Within r2SCAN, hexagonal Sc3Nb2Ge3 (space group P6_3/mcm) is found to have a ρ of 6.03 g/cm3, an energy above the convex hull of competing phases of 4 meV atom⁻¹, a cohesive energy of 5.36 eV/atom and an electronic DOS g(EF) of 0.57 per eV per atom.